First-principles data

Formula & Space group & Method & Result \\
\hline
monoclinic AgSnO(AsO₄) & C2/c & DFT (r2SCAN) & mean Bader basin volume V$_{Bader}$ of Ag 18.4 Å³; mean Bader basin volume V$_{Bader}$ of Sn 9.8 Å³; mean Bader basin volume V$_{Bader}$ of As 7.6 Å³; mean Bader basin volume V$_{Bader}$ of O 13.8 Å³ \\
Ag2Pb2US6 & C2/m & r2SCAN+rVV10 & mean Bader basin volume V$_{Bader}$ of Ag 20.4 Å³; mean Bader basin volume V$_{Bader}$ of Pb 24.3 Å³; mean Bader basin volume V$_{Bader}$ of U 17.4 Å³; mean Bader basin volume V$_{Bader}$ of S 28.0 Å³ \\
Sr$_{6}$As$_{2}$PN & P2$_{1}$/c & r2SCAN+rVV10 & mean Bader basin volume V$_{Bader}$ of Sr 21.8 Å³; mean Bader basin volume V$_{Bader}$ of As 51.0 Å³; mean Bader basin volume V$_{Bader}$ of P 41.2 Å³; mean Bader basin volume V$_{Bader}$ of N 23.8 Å³ \\
Sr2Mg3Au4Al & P-4m2 & DFT (r2SCAN) & mean Bader basin volume V$_{Bader}$ of Sr 20.3 Å³; mean Bader basin volume V$_{Bader}$ of Mg 7.1 Å³; mean Bader basin volume V$_{Bader}$ of Au 39.2 Å³; mean Bader basin volume V$_{Bader}$ of Al 12.8 Å³ \\
Ca$_{11}$Re$_{4}$O$_{24}$ & I4$_{1}$ & DFT (r2SCAN) & mean Bader basin volume V$_{Bader}$ of Ca 11.6 Å³; mean Bader basin volume V$_{Bader}$ of Re 8.9 Å³; mean Bader basin volume V$_{Bader}$ of O 13.8 Å³ \\
VMoIr$_{2}$ & P4/mmm & DFT (r2SCAN) & mean Bader basin volume V$_{Bader}$ of V 9.1 Å³; mean Bader basin volume V$_{Bader}$ of Mo 12.9 Å³; mean Bader basin volume V$_{Bader}$ of Ir 17.4 Å³ \\
CaCu$_{3}$Al$_{5}$ & Cmcm & DFT (r2SCAN) & mean Bader basin volume V$_{Bader}$ of Ca 15.5 Å³; mean Bader basin volume V$_{Bader}$ of Cu 26.8 Å³; mean Bader basin volume V$_{Bader}$ of Al 11.7 Å³ \\
RaYCuFeO$_{5}$ & P4mm & r2SCAN+U & mean Bader basin volume V$_{Bader}$ of Ra 24.8 Å³; mean Bader basin volume V$_{Bader}$ of Y 11.9 Å³; mean Bader basin volume V$_{Bader}$ of Cu 10.2 Å³; mean Bader basin volume V$_{Bader}$ of Fe 8.6 Å³; mean Bader basin volume V$_{Bader}$ of O 12.8 Å³ \\
Ba$_{2}$Pd & R3m & r2SCAN+rVV10 & mean Bader basin volume V$_{Bader}$ of Ba 45.9 Å³; mean Bader basin volume V$_{Bader}$ of Pd 42.8 Å³ \\
hexagonal TbCo₄B & P6/mmm & DFT (r2SCAN) & mean Bader basin volume V$_{Bader}$ of Tb 15.2 Å³; mean Bader basin volume V$_{Bader}$ of Co 12.6 Å³; mean Bader basin volume V$_{Bader}$ of B 8.3 Å³ \\
CaLa2S2F4 & I4/mmm & DFT (r2SCAN) & mean Bader basin volume V$_{Bader}$ of Ca 11.6 Å³; mean Bader basin volume V$_{Bader}$ of La 18.7 Å³; mean Bader basin volume V$_{Bader}$ of S 25.9 Å³; mean Bader basin volume V$_{Bader}$ of F 13.6 Å³ \\
RbAgPuS3 & Cmcm & r2SCAN+rVV10 & mean Bader basin volume V$_{Bader}$ of Rb 27.2 Å³; mean Bader basin volume V$_{Bader}$ of Ag 19.3 Å³; mean Bader basin volume V$_{Bader}$ of Pu 18.8 Å³; mean Bader basin volume V$_{Bader}$ of S 29.2 Å³ \\
Na$_{2}$MnF$_{4}$ & Pbam & r2SCAN+U & mean Bader basin volume V$_{Bader}$ of Na 8.2 Å³; mean Bader basin volume V$_{Bader}$ of Mn 10.0 Å³; mean Bader basin volume V$_{Bader}$ of F 15.4 Å³ \\
Sc$_{2}$NiAl$_{8}$ & P4/mmm & DFT (r2SCAN) & mean Bader basin volume V$_{Bader}$ of Sc 11.4 Å³; mean Bader basin volume V$_{Bader}$ of Ni 29.1 Å³; mean Bader basin volume V$_{Bader}$ of Al 16.1 Å³ \\
InNpI$_{4}$ & C2/c & r2SCAN+rVV10 & mean Bader basin volume V$_{Bader}$ of In 32.5 Å³; mean Bader basin volume V$_{Bader}$ of Np 23.5 Å³; mean Bader basin volume V$_{Bader}$ of I 50.8 Å³ \\
iron orthotitanate & C2/c & r2SCAN+U & mean Bader basin volume V$_{Bader}$ of Fe 10.5 Å³; mean Bader basin volume V$_{Bader}$ of Ti 6.8 Å³; mean Bader basin volume V$_{Bader}$ of O 12.6 Å³ \\